DFT results

AlGaNP (#156) / PBEsol / lattice constant a 3.460 angstrom / cell parameter along the c axis 5.801 angstrom / ρ_calc 3.911 g cm⁻³ / mean distance to the closest neighbouring atom 2.058 angstrom